Computed values

| formula | symmetry | case | functional | remark | result | experiment |
|---|---|---|---|---|---|---|
| C₇H₈As₂O₂ | Cc | - | r²SCAN+D3(BJ) | - | calculated Eg^dir 1.043 eV | - |
| Hf₂ZrVMn₂Si₄ | Cm | +1.6% [010] uniaxial strain | HSE06 | - | cell volume per atom 15.2 A^3/atom | - |
| CO2 | P42/mnm | started as P42/mnm | HSE06+D3 | doubtful: two programs disagree under rVV10 | length of lattice vector a 4.346 Å | - |
| Ca4SnGeS6 | C2/m | - | SevenNet-l3i5 (machine-learned potential) | - | Hill-averaged shear modulus GH 31.07 GPa; modulus of elasticity (Hill average) 78.06 GPa; Poisson's ratio (Voigt–Reuss–Hill average) 0.256; isotropic aggregate VP 5.421 km/s; vt (polycrystal) 3.105 km/s; Debye temperature from elastic wave velocities 359.3 K | - |
| PbHg₃S₂Se₂ | Pmm2 | ordered Amm2 structure | mTASK | - | average electron effective mass 0.55 m_0 | - |
| NiAl2 | C2/m | +0.75% biaxial strain in the (100) plane | PBEsol | - | calculated VBM–CBM gap 0.00 eV | - |
| N-niobium(V) oxide | C2/m | biaxial ε∥ = -2%, (001) plane | HSE06 | - | calculated Eg^dir 3.720 eV; E(ε) − E(0) 15.08 meV/atom; ⟨σ∥⟩ (tension positive) -8.648 GPa | unstrained Nb2O5 (orthorhombic, Pbam): band gap 3.5 eV |
| VCo7 | P-6m2 | - | r²SCAN+rVV10 | doubtful | net magnetization 1.11 μB per atom | - |
| BiSbTe₃ | - | two-dimensional (2D) nanosheet, uniaxial Δa/a0 = +4% at fixed transverse dimensions, with a the shortest lattice vector | PBEsol+D3(BJ) | - | CBM depth below vacuum 4.71 eV | - |
| ThBi | R-3m | - | PBEsol | without LO-TO splitting | maximum zone-center phonon frequency (no LO-TO splitting) 135 cm^-1 | - |
| RuCo₄ | I4/m | - | r²SCAN | doubtful: it includes the strain energy of another functional's geometry | formation energy 0.15 eV/atom | - |
| Zr₂PdMn₃Al₂ | P3m1 | - | PBEsol | - | length of lattice vector a 4.255 Å; c-axis length 8.160 Å; density 6.587 g/cc; average nearest-neighbor distance 2.556 Å; minimum first-shell coordination distance d_min of Pd 2.558 Å; maximum first-shell bond length around palladium 2.850 Å | - |